Computed values

Si(001) 2×1 surface without co-adsorbates, reaction SnH2* → SnH* + H* (decomposition of an adsorbed fragment; the group's H moves to a surface Si atom that is two bonds from its site) bridging the two atoms of one dimer (Si and Si), 2.36 nm² slab cell; transition-state theory on RPBE//r²SCAN+rVV10 (remark: r2SCAN+rVV10 missed its lab check on barriers; the path was followed in a higher electronic state); log10 of the rate constant of crossing the barrier in s⁻¹ (400 °C) 9.4; log10 of the rate constant of crossing the barrier in s⁻¹ (600 °C) 10.2; log10 of the rate constant of crossing the barrier in s⁻¹ (800 °C) 10.7; log10 of the rate constant of crossing the barrier in s⁻¹ (1000 °C) 11.0